Simulation summary

Calculations on Mg<sub>7</sub>NiO<sub>8</sub> in P4/mmm, no. 123 with r2SCAN+U yield a linear pressure coefficient of E<sub>g</sub> of 10.6 meV/GPa, a calculated derivative of the band gap with respect to ln V of -1.82 eV, a d ln μ/d ln V of the magnetic moment μ of 0.05 and a modulus of hydrostatic compression of 171 GPa.

Calculations on HfTa<sub>5</sub>Mn<sub>6</sub> in Cmmm, no. 65 with r²SCAN yield an average interband ε₂ between 800 and 2500 nm of 11.

Calculations on AuSnAsTe3 in P21/m with r2SCAN+rVV10 yield an electron effective mass of 0.20 mₑ.

With r²SCAN, we obtain for Sc3Ni6Ga2 in Im-3m (remark: metallic, and in good metals electrons carry most of the heat) a Pugh's ductility index (B/G) of 1.74, a longitudinal elastic wave velocity (v<sub>l</sub>) of 5.72 km s⁻¹, a shear wave velocity of 3.27 km s⁻¹, an average speed of sound of 3.63 km s⁻¹, a Θ<sub>D</sub> of 447 K and an amorphous limit of the lattice thermal conductivity of 1.2 W m⁻¹ K⁻¹.

With r2SCAN shifted to the HSE06 gap, we obtain for Mg<sub>6</sub>Ge<sub>2</sub>Si in Immm, no. 71 a calculated absorption onset relative to the band gap of 1.56 eV, a threshold energy for direct absorption of 10 per micrometer of 2.44 eV, an α at 589 nm (direct transitions only) of 1.3 per μm and an ideal solar cell efficiency η (thickness L = 0.5 μm, direct absorption) of 3.3 %.

With r2SCAN shifted to the HSE06 gap, we obtain for MgGaAlO<sub>4</sub> in P4<sub>1</sub>22, no. 91 a threshold energy for direct absorption of 1 per micrometer of 6.19 eV, a calculated absorption onset relative to the band gap of 0.31 eV, a threshold energy for direct absorption of 10 per micrometer of 6.60 eV, an α at 589 nm (direct transitions only) of 0.00 per μm and an ideal solar cell efficiency η (thickness L = 0.5 μm, direct absorption) of 0.0 %.

With r²SCAN, we obtain for Ti3Ru4Ga in Pmmm a C11 of 419 GPa, a C12 of 142 GPa, a C13 of 136 GPa, a C22 of 359 GPa, a C23 of 189 GPa and a C33 of 364 GPa.

With r2SCAN+U, we obtain for Ba<sub>6</sub>Mn<sub>5</sub>O<sub>15</sub> in R32, no. 155 an electron effective mass of 3.20 mₑ.